DFT results

Pd7V (space group No. 225) was studied in GGA-PBEsol, where its volume equals 14.4 Å3/atom.

GaZn2Ca3 (space group No. 164) was studied in GGA-PBEsol, where its volume equals 23.6 Å3/atom.

Within PET-MAD-S 1.6 (machine-learned potential), Zn3Sr3SeTeS4 (space group No. 5) is found to have a volume of 24.5 Å3/atom.

AgAuPt7Pd2 (space group No. 8) ((010) biaxial strain, ε = -0.5%) was studied in MACE-MPA-0 (machine-learned potential), where its volume equals 15.8 Å3/atom.

Within r²SCAN, CoNi3 (space group No. 194) is found to have a volume of 10.6 Å3/atom.

Bi2Sc4PSe (space group No. 123) was studied in MS-PBEl, where its volume equals 23.7 Å3/atom.

Ta4Nb2Zr2SiGe3 (space group No. 107) (uniaxially strained by -0.8% along [001]) was studied in GGA-PBEsol, where its volume equals 17.3 Å3/atom.

Within LDA, CoIrHfSc (space group No. 216) is found to have a volume of 15.4 Å3/atom.

Within r²SCAN, Pb5STe4 (space group R-3m) (+1.5% biaxial strain in the (11-20) plane) is found to have a volume of 33.7 Å3/atom.

InLuCl6 (space group No. 15) was studied in HSE06+D3, where its volume equals 28.8 Å3/atom.

Within r²SCAN, AlNiPdTi (space group No. 187) ((10-10) biaxial strain, ε = -2%) is found to have a volume of 14.1 Å3/atom.

Within HSE06, ZrTa5C4 (space group P3m1) is found to have a volume of 13.5 Å3/atom.